Simulation summary

When Cd(Mg) in intermetallic Mg3Y3Cu2Ga (P-62m, no. 189) (1 in 9) is calculated with r²SCAN, the unit-cell parameter a is 7.436 Å, the lattice parameter c is 4.089 Å, the mean distance between the dopant and its 12 nearest neighbours is 3.126 Å and the relative variation of the volume per atom is -0.398 %.
When Ba2Pd4S7Sb (P1, no. 1) (middle pair) is calculated with r²SCAN, the calculated maximum gap around the Fermi energy is 0.243 eV and the calculated gap between the highest occupied and lowest unoccupied levels is 0.243 eV.
When STe2Zn3 (Cc, no. 9) is calculated with Stillinger-Weber (force field), the Debye temperature derived from elastic moduli is 279.9 K.
When a (11-20)-oriented surface of intermetallic Sc4Zn3Al (R-3m, no. 166) (7.0 Å film) is calculated with HSE12, the electron work function is 4.04 eV.
We ran GGA-PBEsol on a (110)-oriented surface of intermetallic ZrRuCoGa (F-43m, no. 216) (10.8 Å film) and found that its DOS within ~0.2 eV of E_F is 0.578 states/eV per atom.
We ran r²SCAN on V(O) (q = 0) in barium magnesium platinum oxide (Ba2MgPtO6) (Fm-3m, no. 225) (30-atom cell) and found that its DOS within ~0.4 eV of E_F is 0.591 states/eV per atom.
When Sn(Au) (q = 0) in intermetallic CuAuSn (F-43m, no. 216) (24-atom cell, from the pure elements) is calculated with mBEEF (remark: doubtful: it includes the strain energy of another functional's geometry), the formation energy E_f is 0.12 eV.
We ran HSE06 on a (010)-oriented surface of magnesium mercury sulfide (MgHgS2) (Pmc21, no. 26) (21.0 Å film) and found that its surface energy per unit area is 0.22 J m-2.
We ran HISS on Fe(Co) in scandium rhodium cobalt carbide (ScRh2CoC) (P4/mmm, no. 123) (1 in 6) and found that its DOS within ~0.4 eV of E_F is 0.267 states/eV per atom, its spin polarization near the Fermi level is -48.89 %, its net spin magnetisation per cell is 4.733 μ_B and its largest on-site spin moment is 2.462 μ_B.
We ran HSE06 on a (100)-oriented surface of CuOSSc (P4/nmm, no. 129) (3.6 Å film) and found that its average nearest-neighbor distance is 2.103 Å, its film thickness (nucleus to nucleus) is 2.377 Å and its minimum atomic pair distance r_min is 1.942 Å.
When Sc(Pb) in β-O2Pb (1 in 8) is calculated with rSCAN (remark: doubtful), the net spin magnetisation per cell is 0.000 μ_B and the largest on-site spin moment is 0.000 μ_B.
We ran DD-r2SCANH on Cl2HgSb2Se2 (C2/m, no. 12) and found that its calculated bandgap is 1.15 eV.